Computed values

Q: What does HSE06-D3//r²SCAN+rVV10 give for CF/α-quartz SiO$_{2}$(0001), geminal silanol density 9.7 nm⁻² (coverage 0.70 per nm², intact) (remark: the same calculation in r2SCAN+rVV10 missed its lab check; at best metastable, as a reacted form is lower in r2SCAN+rVV10)?
A: The binding energy to the surface (negative if bound) is -0.36 eV.

Q: What does DD-RSH-CAM give for Mg substituting for Mo ($\mathrm{Mg_{Mo}}$) in rhombohedral MoS$_{2}$ (remark: a lower state may be missing)?
A: The E$_{ZPL}$ (hole capture, initial charge -2) is 0.74 eV, the relaxation energy E$_{rel}$ (hole capture, initial charge -2) is 0.01 eV, the emission peak energy for radiative hole capture in charge state -2 is 0.72 eV and the emission FWHM at 300 K for hole capture in charge state -2 is 0.07 eV.

Task: estimate the r2SCAN result for Cl at the Σ5 (001) twist grain boundary in fcc Cu (one solute atom per 0.64 nm²) (remark: not checked against measurements).
Answer: energy change on moving the solute from a substitutional site in bulk Cu to the free-surface site where cleavage leaves it -3.64 eV

Task: estimate the r²SCAN ΔSCF result for a Cl–O defect pair ($\mathrm{Cl_{O}}$–$\mathrm{O_{i}}$) in alpha-Al$_{2}$O$_{3}$ (R-3c) (charge +1, atom: O with 1 O at 1.42 Å and 2 Al at 1.74 to 1.91 Å, part of the defect) (remark: such values missed their lab check).
Answer: O 1s core-level binding energy shift from the defect-free crystal 1.72 eV, O 1s BE shift due to initial-state effects, relative to the perfect lattice 1.82 eV and final-state relaxation contribution to the O 1s BE shift from the perfect-lattice value -0.10 eV

Task: estimate the HSE06 result for O at an interstitial site in amorphous In-Ga-Zn oxide (In:Ga:Zn = 1:1:4 at. ratio) (at a site where it rests at charge 0 as a peroxide ion, with O bonded to Zn at 2.00 Å, In at 2.23 Å, and O bonded to Zn at 1.97 Å, Zn at 1.98 Å) (remark: a learned potential made the glass; not checked against measurements, and a related check on crystals missed; the RPA puts such levels lower in energy; one site in one model; includes a lasting rearrangement of the glass).
Answer: E$_{CBM}$ - E(2-/0) 1.00 eV

Task: estimate the RPBE ΔSCF on r²SCAN+rVV10 geometries result for a Cl atom (in Cl3Hf; bonded to Hf) of reacted HfCl4 (split into Cl3Hf (on Mo and O) and Cl (on Mo)) on Mo(110), with half a layer of O in threefold hollows (2×1) (coverage 0.89 per nm²) (remark: not checked against measurements; other products may be lower).
Answer: Cl 2p3/2 core-level shift (CLS) from Cl bound to Hf in gas-phase HfCl$_{4}$ after conversion to the vacuum scale by adding the adsorbate-free surface's work function -1.95 eV

Q: What does r2SCAN give for Fe substituting for Al ($\mathrm{Fe_{Al}}$) in cubic Al$_{3}$Sc (Pm-3m)?
A: The partial charge on iron from Bader analysis is -0.73 e, the atomic magnetic moment of iron is 2.50 Bohr magnetons, the trace of the relaxation volume tensor is -2.7 Å^3, the shortest iron-aluminum distance is 2.79 Å and the shortest iron-scandium distance is 2.91 Å.

Q: What does rev-vdW-DF2 give for *RuH(PF$_{2}$) → *Ru(PF$_{2}$) + *H over Ru(0001) (remark: this method missed its lab check)?
A: The intrinsic activation energy of the surface step, from the adsorbed reactant is 0.11 eV.

Q: What does LAK give for CsCl-type YCu (r2SCAN structure)?
A: The resistivity–mean free path product, constant-λ approximation is 11.2 ×10⁻¹⁶ Ω m².

Q: What does r2SCAN give for an O atom (neighbours Ga at 1.83 Å (which has 3 O), Ga at 1.91 Å (4 O), In at 2.17 Å (5 O); 3.24 Å from the defect) at an O vacancy (charge +1; the missing O was bonded to 1 In and 1 Ga; nearest metals Ga at 1.9 Å, In at 1.9 Å, In at 3.2 Å, Zn at 3.5 Å and Zn at 3.9 Å) in reduced-density amorphous InGaZnO$_{4}$ (ρ = 4.75 g cm⁻³) (remark: not checked against measurements; a learned potential made the glass; this form is never the stable one in HSE06)?
A: The ¹⁷O isotropic hfcc is -41.7 MHz, the ¹⁷O hyperfine principal value (smallest in magnitude) is -30.0 MHz, the oxygen-17 principal hyperfine parameter A of intermediate magnitude is -30.7 MHz and the ¹⁷O hyperfine coupling A$_{zz}$ (largest-magnitude principal value) is -64.3 MHz.

Q: What does PBEsol ΔSCF on HSE06 geometries give for a Si atom (bonded to 1 H at 1.49 Å and 3 Si at 2.34 to 2.40 Å; 0.6 Å into the Si from the interface) in a stack of Al2O3 on Si(001) (remark: atoms' shifts narrowly missed their lab check; one small model of the interface; the frozen core made Si's shifts 12% too large in test molecules)?
A: The Si 2p CLS vs. mean BE inside the Si is 0.03 eV, the Si 2p BE shift due to initial-state effects, relative to the average BE inside the Si is -0.16 eV and the Si 2p final-state shift vs. the mean BE inside the Si layer is 0.19 eV.

Task: estimate the PBEsol ΔSCF on r²SCAN+rVV10 geometries result for a Si atom (bonded to 3 H and Si) of intact adsorbed Si2H6 on hydroxylated monoclinic HfO$_{2}$(-111) surface (2.3 terminal OH/nm², 2.3 bridging OH/nm²) (coverage 0.76 per nm²) (remark: its lab check passed, but had no case like this).
Answer: Si 2p3/2 binding energy (referenced to the vacuum level of the adsorbate-free surface, calibrated to one measured line) 104.74 eV

Task: estimate the r²SCAN+rVV10//rev-vdW-DF2 result for the surface reaction H$_{2}$O* + Cl* → HCl* + OH* on the Si-terminated CoSi$_{2}$(111) surface (remark: not checked against measurements).
Answer: reaction energy E$_{rxn}$, non-interacting separate adsorbates 0.51 eV

Q: What does r²SCAN with HSE06 band edges give for B on In's site in InAl7N8 (Cm) (an ordered alloy, with chemical potentials relative to the elements of -2.55 eV for B and 0 eV for In) (remark: not checked against measurements)?
A: The formation energy E$_{f}$ of the defect with charge +2 for a Fermi level at the top of the valence band is 1.24 eV, the formation energy E$_{f}$ of the defect with charge +1 for a Fermi level at the top of the valence band is 1.18 eV, the formation energy E$_{f}$ of the defect with charge 0 for a Fermi level at the top of the valence band is 1.25 eV and the midgap formation energy is 1.25 eV.

Task: estimate the PBEsol on HSE06 geometries result for a N–N defect pair ($\mathrm{N_{O}}$–$\mathrm{N_{O}}$) in ZnO (charge -1, spin 1/2, about Cs symmetry, nucleus: Zn with 1 N at 1.93 Å and 3 O at 2.00 to 2.02 Å, 1.93 Å from the atom with the most spin).
Answer: C$_{Q}$(⁶⁷Zn) -17.8 MHz and local spin population from Voronoi analysis 0.009 electrons

Task: estimate the scalar-relativistic MP2 result for an isolated neutral V–Ag atom pair (lowest electronic state found, relative to the separate atoms) (remark: not checked against measurements; less sure, as one determinant describes the pair poorly).
Answer: interatomic potential at 1.8 Å 2.799 eV and interatomic potential at 2 Å 0.167 eV

Q: What does a collision-limit estimate on r²SCAN-D4//PBE0-D3(BJ) give for the gas-phase reaction AlCl(NH2)2 → Al(NH2)2 + Cl (remark: not checked against measurements)?
A: The upper bound on log10(k∞/s⁻¹) at 200 °C is -38.4, the upper bound on log10(k∞/s⁻¹) at 300 °C is -28.8 and the upper bound on log10(k∞/s⁻¹) at 400 °C is -22.0.

Q: What does PBE0-D3(BJ) give for the gas-phase reaction TaHCl4 → TaCl4 + H?
A: The interatomic distance from tantalum to the hydrogen atom of the leaving ligand in the reactant is 1.722 Å, the total Mayer-Wiberg bond order to the leaving ligand is 0.84, the relaxed bond force constant k$_{relaxed}$ for the bond that dissociates is 228 N/m, the total Bader charge of the departing ligand in the reactant complex is -0.34 e and the non-ZPE-corrected dissociation energy to fragments in their unrelaxed geometries is 286 kJ mol⁻¹.

Q: What does LAK on r²SCAN geometries give for a Ga atom (bonded to 6 O; to 4 O without the defect; 2.44 Å from the defect) at interstitial H (charge -1; as a hydroxyl; nearest metals Ga at 2.4 Å, Ga at 2.4 Å, Ga at 2.5 Å, In at 2.7 Å and In at 2.9 Å) in In-Ga-Zn oxide (amorphous, 1:4:1 metal atomic ratio) (remark: such values missed their lab check; a learned potential made the glass; metals trap two of the electrons, and in HSE06 such forms are almost never as stable as charge +1; includes a lasting rearrangement of the glass)?
A: The ⁷¹Ga quadrupole coupling C_Q (eQV_zz/h) is 20.4 MHz.

Task: estimate the r2SCAN result for an O atom (bonded to 3 In at 2.05 to 2.14 Å) in In-Ga-Zn oxide (amorphous, 3:1:1 metal atomic ratio) (defect-free, quenched sample 3) (remark: such values missed their lab check; a learned potential made the glass).
Answer: ¹⁷O quadrupole coupling constant (C_Q) 4.78 MHz and electric field gradient asymmetry parameter 0.68

Task: estimate the ωB97M-V/SMD//B3LYP-D4 result for the OH⁻ pathway for Si–N cleavage of the SiO_xN_y model cluster Si(OSiH$_{3}$)$_{3}$-NHSiH$_{3}$ in water (3 further explicit waters, etchant at 1 mol/L, associative path) (remark: this method missed its lab check; ωB97M-V's Si-N barriers are far below those from measured etch rates).
Answer: Gibbs free energy barrier at 25 °C (largest rise from the reactants or any preceding minimum) 39.9 kJ mol⁻¹, log₁₀(k$_{TST}$/s⁻¹) per bond (25 °C, [etchant] = 1 M) 5.8 and log k$_{2}$ (Eyring, per bond, k$_{2}$ in M⁻¹ s⁻¹, 25 °C, infinite dilution) 5.8

Task: estimate the DD-RSH-CAM result for Ti substituting for Al ($\mathrm{Ti_{Al}}$) in rhombohedral AlF$_{3}$ (remark: this charge state isn't settled).
Answer: nearest-neighbour Ti–F distance, charge state +1 1.82 Å, Ti displacement from the ideal lattice site, charge state +1 0.00 Å, nearest-neighbour Ti–F distance, charge state 0 1.90 Å, Ti displacement from the ideal lattice site, charge state 0 0.00 Å, nearest-neighbour Ti–F distance, charge state -1 2.02 Å and Ti displacement from the ideal lattice site, charge state -1 0.00 Å

Task: estimate the PBEsol (partly with r²SCAN force constants) + T-matrix and Boltzmann transport result for Pd on In's site in bixbyite In2O3 (Ia-3) (S6-symmetric In site, charge +1, no free-carrier scattering) (remark: the same calculation in r2SCAN missed its lab check on dopants that give free carriers; the defect's scattering is probably a little low).
Answer: lattice contribution to the thermal conductivity at 300 K with 1 × 10¹⁷ defects per cm³ 12.8 W/mK, phonon thermal conductivity at 300 K and a defect density of 1 × 10¹⁸ cm⁻³ 12.8 W/mK, phonon thermal conductivity at 300 K and a defect density of 1 × 10¹⁹ cm⁻³ 12.7 W/mK, κ$_{ph}$ (T = 300 K, N$_{def}$ = 1 × 10²⁰ cm⁻³) 12.1 W/mK and κ$_{ph}$ (T = 300 K, n$_{def}$ = 1 × 10²¹ cm⁻³) 9.16 W/mK

Q: What does scalar-relativistic Hartree-Fock give for an isolated pair of neutral Ne and Na atoms (lowest electronic state found, relative to the separate atoms) (remark: not checked against measurements)?
A: The interatomic potential at 2.4 Å is 0.213 eV, the interatomic potential at 2.6 Å is 0.161 eV and the interatomic potential at 2.8 Å is 0.124 eV.

Q: What does PBEsol ΔSCF on r²SCAN geometries give for a Zr atom (bonded to 6 O at 2.13 to 2.42 Å; 2.5 Å into the orthorhombic Hf0.5Zr0.5O2 from the electrode's outer plane that the polarization points towards) in a stack of TiN(111)–Hf$_{0.5}$Zr$_{0.5}$O$_{2}$–TiN(111) sandwich structure with Hf$_{0.5}$Zr$_{0.5}$O$_{2}$ in the orthorhombic phase (remark: atoms' shifts narrowly missed their lab check; one small model of the interface; the stack's own moments are left out; a final state screened by an electron from the metal, up to 1 eV under the poorly screened one; the oxide's binding energies are probably too high)?
A: The Zr 3d binding energy relative to gas-phase ZrF$_{4}$ (solid referenced to the Fermi level, gas to the vacuum level) is -10.12 eV.

Q: What does HSE06 on r²SCAN+rVV10 geometries give for O-deficient antipolar orthorhombic (Pbca) HfO$_{2}$ with 1.56% of the O sites vacant, uncompensated (clamped to the polar phase's (111) plane at 0% biaxial strain, in its own lowest orientation, Hf32O63 cell) (remark: not checked against measurements)?
A: The highest occupied level relative to that of the polar Pca2_1 film, aligned at the anions is -0.02 eV and the lowest unoccupied level relative to that of the polar Pca21 film, aligned at the anions is -0.02 eV.

Q: What does LDA on r²SCAN geometries give for the coherent twin boundary on (111) in cubic InP (F-43m) (a rotation twin, under 2% tensile biaxial strain in the plane) (remark: not checked against measurements)?
A: The planar fault energy is 15.0 mJ/m².

Q: What does r²SCAN + SOC + Boltzmann transport with a constant mean free path give for Nb3Al2N (P4132) (r2SCAN structure) (remark: the same calculation in r2SCAN missed its lab check)?
A: The apparent carrier conc. n$_{Hall}$ at 295 K (from magnitude of avg. R$_{H}$) is 0.429 ×10²² cm⁻³ and the μ$_{Hall}$/ℓ (T = 295 K, MFP ℓ in nm) is 3.83 cm2/V·s.

Task: estimate the B2GP-PLYP-D3(BJ)//ωB97X-D3(BJ) result for gaseous FeF2(CO)3 (name: tricarbonyldifluoroiron) (remark: not checked against measurements).
Answer: first vertical ionization energy 9.00 eV and vertical electron affinity (VEA) 0.01 eV

Task: estimate the r²SCAN on r²SCAN+rVV10 geometries result for an O atom (bonded to C; one of 3 alike) of gaseous tricarbonyl(2,3-dimethylbutadiene)ruthenium (Ru(dmbd)(CO)3) (isolated molecule).
Answer: ground-state Bader charge of O -1.16 e and final-state partial charge on O from Bader analysis, including the charge of the core hole -0.68 e

Q: What does PBE0-D3(BJ)//ωB97X-D3(BJ) give for the gas-phase dissociation CuCp(C2H4) → CuCp + C2H4 (remark: not checked against measurements)?
A: The 0 K bond dissociation energy is 1.83 eV.

Task: estimate the ωB97X-D3(BJ) result for the transition state of the gas-phase reaction MoF6 + Si(OH)(NH2)3 → Mo(OSi(NH2)3)F5 + HF (singlet path; second reactant: a molecular model of a silanol on nitride; surface modeled: silicon nitride).
Answer: imaginary-mode wavenumber (magnitude) 558 cm⁻¹ and net Hirshfeld charge on the first reactant moiety -0.08 e